{"compound": "amorphous InGaZnO4 with a low mass density of 5.24 g cm⁻³", "system": "O atom (neighbours Zn at 1.84 Å (which has 3 O), Ga at 1.86 Å (4 O), Zn at 1.90 Å (4 O); 3.05 Å from the defect) at an O vacancy (charge +2; the missing O was bonded to 2 Ga and 1 Zn; nearest metals Zn at 2.8 Å, Ga at 3.0 Å, Ga at 3.1 Å, Ga at 3.1 Å and Zn at 3.1 Å), 1 eV broadening, energy scale calibrated to ZnO's measured peak", "method": "LAK with a full core hole on r²SCAN geometries", "remark": "such values missed their lab check; a learned potential made the glass; includes a lasting rearrangement of the glass", "E_onset (O K-edge, σ = 0.25 Mb) [eV]": 531.93, "center of gravity of the O K-edge absorption from 528 to 548 eV [eV]": 538.52, "O K-edge NEXAFS peak position (1st of 3) [eV]": 535.0, "photon energy of O K-edge absorption peak 2 of 3 [eV]": 537.0, "oxygen K-edge NEXAFS peak position (3rd peak out of 3) [eV]": 543.7}